formula	case	theory	remark	initial-state Zn 1s core-level shift (CLS) from the mean Zn binding energy in the defect-free film [eV]	change in the atom's initial-state Zn 1s binding energy on introducing the defect [eV]
amorphous InGaZnO₄ generated with a cooling rate of 3 K/ps	Zn atom (bonded to 4 O; 3.57 Å from the defect) at an O vacancy (charge 0; the missing O was bonded to 2 In and 1 Zn; nearest metals Zn at 1.6 Å, In at 1.9 Å, In at 1.9 Å, Ga at 3.3 Å and Zn at 3.6 Å)	r2SCAN	not checked against measurements; a learned potential made the glass; with the core hole its sign may differ	0.54	-0.01